HSE06 ΔSCF on r2SCAN geometries run on HfZrO4 (Pc), Sc on Hf's site next to W on Hf's site, polar orthorhombic phase, Hf and Zr in alternate (001) planes, charge +1, atom: W with 7 O at 1.81 to 2.21 Å, part of the defect (remark: such values missed their lab check, which had only other elements) finished: core-level W 4f binding-energy shift (relative to W on Hf's site at charge +2) = -0.19 eV